Calculated properties

Task: estimate the HSE06 result for the (10-10) surface plane of hexagonal SrPdIn (P-62m) (19.6 Å thick).
Answer: work function Φ 2.52 eV

Task: estimate the HISS result for the (11-20) surface plane of hexagonal IrRhZn4Si2 (P-6m2) (10.1 Å thick) (remark: doubtful: the cell's symmetry or starting geometry may have kept it from a lower structure).
Answer: work function Φ 4.88 eV

Task: estimate the r2SCAN+rVV10 result for the (001) surface plane of orthorhombic NbNi4 (Imma) (12.2 Å thick).
Answer: work function Φ 4.88 eV

Task: estimate the r2SCAN result for the (11-20) surface plane of rhombohedral BaSrMgPd (R3m) (11.4 Å thick).
Answer: work function Φ 2.70 eV

Task: estimate the PBEsol result for a (110) film of TiRuRhZn (about 9 Å thick, with Co for the outermost Rh).
Answer: work function Φ 4.66 eV

Q: What does HISS give for the (101) surface plane of tetragonal W4Pt5Cu (P4/mmm) (10.8 Å thick)?
A: The work function Φ is 4.83 eV.

Task: estimate the r2SCAN result for the (11-20) surface plane of hexagonal Zr4GaPN2 (P-6m2) (5.0 Å thick).
Answer: work function Φ 3.46 eV

Task: estimate the PBEsol result for the (010) surface of Zr2Ti3N5 (Immm) (4.4 Å film).
Answer: work function Φ 2.71 eV